DFT results

| Crystal | System | Functional | Remark | Result |
|---|---|---|---|---|
| gas-phase reaction Ti(CF3)(OMe)3 → Ti(OMe)3 + CF3 | - | a collision-limit estimate on CCSD(T)//PBE0-D3(BJ) | not checked against measurements | log₁₀ of the upper-bound high-pressure-limit rate coefficient in s⁻¹ at 200 °C -7.9; log₁₀ of the upper-bound high-pressure-limit rate coefficient in s⁻¹ at 300 °C -2.8; log₁₀ of the upper-bound high-pressure-limit rate coefficient in s⁻¹ at 400 °C 0.7 |
| the gas-phase reaction [Mg(NMe2)2]2 → 2 Mg(NMe2)2 | - | a collision-limit estimate on PBE0-D3(BJ) | not checked against measurements | log₁₀ of the upper-bound high-pressure-limit rate coefficient in s⁻¹ at 200 °C -9.4; log₁₀ of the upper-bound high-pressure-limit rate coefficient in s⁻¹ at 300 °C -4.4; log₁₀ of the upper-bound high-pressure-limit rate coefficient in s⁻¹ at 400 °C -0.9 |
| gas-phase reaction Zr(OMe)3(OEt) → Zr(OMe)3 + OEt | - | a collision-limit estimate on ωB97M-V//PBE0-D3(BJ) | not checked against measurements | log₁₀ of the upper-bound high-pressure-limit rate coefficient in s⁻¹ at 200 °C -31.4; log₁₀ of the upper-bound high-pressure-limit rate coefficient in s⁻¹ at 300 °C -22.3; log₁₀ of the upper-bound high-pressure-limit rate coefficient in s⁻¹ at 400 °C -15.9 |
| gas-phase reaction BH2(vinyl) → BH2 + vinyl | - | a collision-limit estimate on r²SCAN-D4//PBE0-D3(BJ) | not checked against measurements | log₁₀ of the upper-bound high-pressure-limit rate coefficient in s⁻¹ at 200 °C -32.3; log₁₀ of the upper-bound high-pressure-limit rate coefficient in s⁻¹ at 300 °C -23.4; log₁₀ of the upper-bound high-pressure-limit rate coefficient in s⁻¹ at 400 °C -17.1 |
| the gas-phase reaction SiCpF3 → SiF3 + Cp | - | a collision-limit estimate on r²SCAN-D4//PBE0-D3(BJ) | not checked against measurements | log₁₀ of the upper-bound high-pressure-limit rate coefficient in s⁻¹ at 200 °C -15.3; log₁₀ of the upper-bound high-pressure-limit rate coefficient in s⁻¹ at 300 °C -9.2; log₁₀ of the upper-bound high-pressure-limit rate coefficient in s⁻¹ at 400 °C -4.9 |
| gas-phase reaction Si(NH2)(OMe)3 → Si(NH2)(OMe)2 + OMe | - | a collision-limit estimate on ωB97M-V//PBE0-D3(BJ) | not checked against measurements | log₁₀ of the upper-bound high-pressure-limit rate coefficient in s⁻¹ at 200 °C -37.6; log₁₀ of the upper-bound high-pressure-limit rate coefficient in s⁻¹ at 300 °C -27.7; log₁₀ of the upper-bound high-pressure-limit rate coefficient in s⁻¹ at 400 °C -20.7 |
| gas-phase reaction V(OtBu)4 → V(OtBu)3 + OtBu | - | a collision-limit estimate on ωB97M-V//PBE0-D3(BJ) | not checked against measurements | log₁₀ of the upper-bound high-pressure-limit rate coefficient in s⁻¹ at 200 °C -15.8; log₁₀ of the upper-bound high-pressure-limit rate coefficient in s⁻¹ at 300 °C -9.1; log₁₀ of the upper-bound high-pressure-limit rate coefficient in s⁻¹ at 400 °C -4.4 |
| gas-phase reaction Sr(Me-amd)2 → Sr(Me-amd) + Me-amd | Me-amd: N,N'-dimethylacetamidinato | a collision-limit estimate on ωB97M-V//PBE0-D3(BJ) | not checked against measurements | log₁₀ of the upper-bound high-pressure-limit rate coefficient in s⁻¹ at 200 °C -24.3; log₁₀ of the upper-bound high-pressure-limit rate coefficient in s⁻¹ at 300 °C -16.5; log₁₀ of the upper-bound high-pressure-limit rate coefficient in s⁻¹ at 400 °C -11.1 |
| the gas-phase reaction Ge(nPr)Cl3 → GeCl3 + nPr | - | a collision-limit estimate on ωB97M-V//PBE0-D3(BJ) | not checked against measurements | log₁₀ of the upper-bound high-pressure-limit rate coefficient in s⁻¹ at 200 °C -15.1; log₁₀ of the upper-bound high-pressure-limit rate coefficient in s⁻¹ at 300 °C -8.9; log₁₀ of the upper-bound high-pressure-limit rate coefficient in s⁻¹ at 400 °C -4.6 |
| the gas-phase reaction HfEt → Hf + Et | - | a collision-limit estimate on PBE0-D3(BJ) | not checked against measurements; spin-orbit coupling is treated only roughly | log₁₀ of the upper-bound high-pressure-limit rate coefficient in s⁻¹ at 200 °C -8.5; log₁₀ of the upper-bound high-pressure-limit rate coefficient in s⁻¹ at 300 °C -4.2; log₁₀ of the upper-bound high-pressure-limit rate coefficient in s⁻¹ at 400 °C -1.1 |
| gas-phase reaction Hf(NMe2)3(SH) → Hf(NMe2)3 + SH | - | a collision-limit estimate on CCSD(T)//PBE0-D3(BJ) | not checked against measurements | log₁₀ of the upper-bound high-pressure-limit rate coefficient in s⁻¹ at 200 °C -29.1; log₁₀ of the upper-bound high-pressure-limit rate coefficient in s⁻¹ at 300 °C -20.9; log₁₀ of the upper-bound high-pressure-limit rate coefficient in s⁻¹ at 400 °C -15.3 |
| gas-phase reaction SiBr(NMe2)3 → Si(NMe2)3 + Br | - | a collision-limit estimate on r²SCAN-D4//PBE0-D3(BJ) | not checked against measurements | log₁₀ of the upper-bound high-pressure-limit rate coefficient in s⁻¹ at 200 °C -28.2; log₁₀ of the upper-bound high-pressure-limit rate coefficient in s⁻¹ at 300 °C -20.4; log₁₀ of the upper-bound high-pressure-limit rate coefficient in s⁻¹ at 400 °C -14.9 |
| the gas-phase reaction YCl2 → YCl + Cl | - | a collision-limit estimate on r²SCAN-D4//PBE0-D3(BJ) | not checked against measurements | log₁₀ of the upper-bound high-pressure-limit rate coefficient in s⁻¹ at 200 °C -40.2; log₁₀ of the upper-bound high-pressure-limit rate coefficient in s⁻¹ at 300 °C -30.5; log₁₀ of the upper-bound high-pressure-limit rate coefficient in s⁻¹ at 400 °C -23.7 |
| the gas-phase reaction Pt(C5Me5)Me3 → Pt(C5Me5)Me2 + Me | - | a collision-limit estimate on r²SCAN-D4//PBE0-D3(BJ) | not checked against measurements | log₁₀ of the upper-bound high-pressure-limit rate coefficient in s⁻¹ at 200 °C -2.8; log₁₀ of the upper-bound high-pressure-limit rate coefficient in s⁻¹ at 300 °C 0.9; log₁₀ of the upper-bound high-pressure-limit rate coefficient in s⁻¹ at 400 °C 3.6 |
| gas-phase reaction Hf(NH2)(OMe)3 → Hf(NH2)(OMe)2 + OMe | - | a collision-limit estimate on PBE0-D3(BJ) | not checked against measurements | log₁₀ of the upper-bound high-pressure-limit rate coefficient in s⁻¹ at 200 °C -32.3; log₁₀ of the upper-bound high-pressure-limit rate coefficient in s⁻¹ at 300 °C -23.3; log₁₀ of the upper-bound high-pressure-limit rate coefficient in s⁻¹ at 400 °C -17.0 |
| gas-phase reaction ZnMe(NiPr2) → ZnMe + NiPr2 | - | a collision-limit estimate on PBE0-D3(BJ) | not checked against measurements | log₁₀ of the upper-bound high-pressure-limit rate coefficient in s⁻¹ at 200 °C -12.9; log₁₀ of the upper-bound high-pressure-limit rate coefficient in s⁻¹ at 300 °C -7.3; log₁₀ of the upper-bound high-pressure-limit rate coefficient in s⁻¹ at 400 °C -3.5 |
| the gas-phase reaction Ge(SiMe3)Cl3 → GeCl3 + SiMe3 | - | a collision-limit estimate on r²SCAN-D4//PBE0-D3(BJ) | not checked against measurements | log₁₀ of the upper-bound high-pressure-limit rate coefficient in s⁻¹ at 200 °C -14.3; log₁₀ of the upper-bound high-pressure-limit rate coefficient in s⁻¹ at 300 °C -8.4; log₁₀ of the upper-bound high-pressure-limit rate coefficient in s⁻¹ at 400 °C -4.2 |
| gas-phase reaction Cd(OH) → Cd + OH | - | a collision-limit estimate on PBE0-D3(BJ) | not checked against measurements | log₁₀ of the upper-bound high-pressure-limit rate coefficient in s⁻¹ at 200 °C -0.5; log₁₀ of the upper-bound high-pressure-limit rate coefficient in s⁻¹ at 300 °C 2.1; log₁₀ of the upper-bound high-pressure-limit rate coefficient in s⁻¹ at 400 °C 4.0 |
| gas-phase reaction BMe3(NHMe2) → BMe3 + HNMe2 | - | a collision-limit estimate on ωB97M(2)//PBE0-D3(BJ) | not checked against measurements; at the collision or kT/h limit | log₁₀ of the upper-bound high-pressure-limit rate coefficient in s⁻¹ at 400 °C 13.1 |
| gas-phase reaction SnCl3(OSiMe3) → SnCl3 + OSiMe3 | - | a collision-limit estimate on ωB97M-V//PBE0-D3(BJ) | not checked against measurements | log₁₀ of the upper-bound high-pressure-limit rate coefficient in s⁻¹ at 200 °C -22.2; log₁₀ of the upper-bound high-pressure-limit rate coefficient in s⁻¹ at 300 °C -14.9; log₁₀ of the upper-bound high-pressure-limit rate coefficient in s⁻¹ at 400 °C -9.7 |
| gas-phase reaction Zr(CF3)(NMe2)3 → Zr(NMe2)3 + CF3 | - | a collision-limit estimate on r²SCAN-D4//PBE0-D3(BJ) | not checked against measurements | log₁₀ of the upper-bound high-pressure-limit rate coefficient in s⁻¹ at 200 °C -15.4; log₁₀ of the upper-bound high-pressure-limit rate coefficient in s⁻¹ at 300 °C -9.4; log₁₀ of the upper-bound high-pressure-limit rate coefficient in s⁻¹ at 400 °C -5.1 |
| gas-phase reaction V(SiH3)Cl3 → VCl3 + SiH3 | - | a collision-limit estimate on r²SCAN-D4//PBE0-D3(BJ) | not checked against measurements | log₁₀ of the upper-bound high-pressure-limit rate coefficient in s⁻¹ at 200 °C 1.4; log₁₀ of the upper-bound high-pressure-limit rate coefficient in s⁻¹ at 300 °C 4.2; log₁₀ of the upper-bound high-pressure-limit rate coefficient in s⁻¹ at 400 °C 6.2 |
| gas-phase reaction MoF5Cl → MoF5 + Cl | - | a collision-limit estimate on ωB97M-V//PBE0-D3(BJ) | not checked against measurements | log₁₀ of the upper-bound high-pressure-limit rate coefficient in s⁻¹ at 200 °C -2.1; log₁₀ of the upper-bound high-pressure-limit rate coefficient in s⁻¹ at 300 °C 1.3; log₁₀ of the upper-bound high-pressure-limit rate coefficient in s⁻¹ at 400 °C 3.7 |
| gas-phase reaction Cr(Me-amd)3 → Cr(Me-amd)2 + Me-amd | Me-amd: N,N'-dimethylacetamidinato | a collision-limit estimate on ωB97M(2)//PBE0-D3(BJ) | not checked against measurements | log₁₀ of the upper-bound high-pressure-limit rate coefficient in s⁻¹ at 200 °C -13.4; log₁₀ of the upper-bound high-pressure-limit rate coefficient in s⁻¹ at 300 °C -7.7; log₁₀ of the upper-bound high-pressure-limit rate coefficient in s⁻¹ at 400 °C -3.6 |
| gas-phase reaction Hf(NHEt)(NMe2)3 → Hf(NMe2)3 + NHEt | - | a collision-limit estimate on ωB97M(2)//PBE0-D3(BJ) | not checked against measurements | log₁₀ of the upper-bound high-pressure-limit rate coefficient in s⁻¹ at 200 °C -27.2; log₁₀ of the upper-bound high-pressure-limit rate coefficient in s⁻¹ at 300 °C -19.1; log₁₀ of the upper-bound high-pressure-limit rate coefficient in s⁻¹ at 400 °C -13.4 |
| gas-phase reaction WBr2 → WBr + Br | - | a collision-limit estimate on CCSD(T)//PBE0-D3(BJ) | not checked against measurements; a ground state's spin is unsure | log₁₀ of the upper-bound high-pressure-limit rate coefficient in s⁻¹ at 200 °C -25.8; log₁₀ of the upper-bound high-pressure-limit rate coefficient in s⁻¹ at 300 °C -18.6; log₁₀ of the upper-bound high-pressure-limit rate coefficient in s⁻¹ at 400 °C -13.5 |
| the gas-phase reaction CrO2(OiPr)2 → CrO2(OiPr) + OiPr | - | a collision-limit estimate on r²SCAN-D4//PBE0-D3(BJ) | not checked against measurements | log₁₀ of the upper-bound high-pressure-limit rate coefficient in s⁻¹ at 200 °C -15.8; log₁₀ of the upper-bound high-pressure-limit rate coefficient in s⁻¹ at 300 °C -9.4; log₁₀ of the upper-bound high-pressure-limit rate coefficient in s⁻¹ at 400 °C -4.9 |
| gas-phase reaction HfCpBr3 → HfCpBr2 + Br | - | a collision-limit estimate on r²SCAN-D4//PBE0-D3(BJ) | not checked against measurements | log₁₀ of the upper-bound high-pressure-limit rate coefficient in s⁻¹ at 200 °C -29.1; log₁₀ of the upper-bound high-pressure-limit rate coefficient in s⁻¹ at 300 °C -21.1; log₁₀ of the upper-bound high-pressure-limit rate coefficient in s⁻¹ at 400 °C -15.5 |
| gas-phase reaction SiMe3(NHiPr) → SiMe3 + NHiPr | - | a collision-limit estimate on r²SCAN-D4//PBE0-D3(BJ) | not checked against measurements | log₁₀ of the upper-bound high-pressure-limit rate coefficient in s⁻¹ at 200 °C -24.0; log₁₀ of the upper-bound high-pressure-limit rate coefficient in s⁻¹ at 300 °C -16.4; log₁₀ of the upper-bound high-pressure-limit rate coefficient in s⁻¹ at 400 °C -11.0 |
| gas-phase reaction SiH3(OAc) → SiH3 + OAc | - | a collision-limit estimate on r²SCAN-D4//PBE0-D3(BJ) | not checked against measurements | log₁₀ of the upper-bound high-pressure-limit rate coefficient in s⁻¹ at 200 °C -28.2; log₁₀ of the upper-bound high-pressure-limit rate coefficient in s⁻¹ at 300 °C -20.0; log₁₀ of the upper-bound high-pressure-limit rate coefficient in s⁻¹ at 400 °C -14.2 |
| the gas-phase reaction MoF(OH)4 → Mo(OH)4 + F | - | a collision-limit estimate on ωB97M(2)//PBE0-D3(BJ) | not checked against measurements | log₁₀ of the upper-bound high-pressure-limit rate coefficient in s⁻¹ at 200 °C -32.2; log₁₀ of the upper-bound high-pressure-limit rate coefficient in s⁻¹ at 300 °C -23.4; log₁₀ of the upper-bound high-pressure-limit rate coefficient in s⁻¹ at 400 °C -17.3 |
| gas-phase reaction MoCl5(NCO) → MoCl5 + NCO | - | a collision-limit estimate on ωB97M-V//PBE0-D3(BJ) | not checked against measurements; unsure, as CCSD(T) disagrees | log₁₀ of the upper-bound high-pressure-limit rate coefficient in s⁻¹ at 200 °C 5.5; log₁₀ of the upper-bound high-pressure-limit rate coefficient in s⁻¹ at 300 °C 7.9; log₁₀ of the upper-bound high-pressure-limit rate coefficient in s⁻¹ at 400 °C 9.5 |